Formula, Space group, Functional, Crystal density [g/cm^3], Energy relative to competing phases [meV/atom], Atomization energy per atom [eV atom⁻¹]
Na₂Ba₂UO₂S₄, P-1, DFT (r2SCAN), 4.63, -31, 4.98